With r2SCAN+rVV10, we obtain for BiHBr2 (P63/mmc) a theoretical VBM–CBM gap of 1.21 eV.

With TASK, we obtain for Nb2Pt (I4/mcm) (at 3 GPa) a theoretical VBM–CBM gap of 0.00 eV. In experiments on Nb2Pt (P42/mnm) at ambient pressure, the band gap is 0 eV (a metal, no gap).

With mBJ, we obtain for Mg2ZnCdPt2O8 (Imm2) (-0.5% uniaxial strain along [010]) a theoretical VBM–CBM gap of 2.39 eV.

With hybrid DFT (HSE06), we obtain for Sr3CaO4 (Pm-3m) (-1% strain applied along the [001] axis) a theoretical VBM–CBM gap of 4.78 eV.